baddeleyite (ZrO₂), Ta_Zr-Hf_Zr complex, charge 0, spin 1/2, about C1 symmetry, nucleus: Zr with 7 O at 2.05 to 2.29 Å, 3.44 Å from the atom with the most spin
functional: hybrid DFT (HSE06)
remark: not checked against measurements
quadrupole coupling eQVzz/h of ⁹¹Zr: -22.5 MHz
field-gradient asymmetry η: 0.13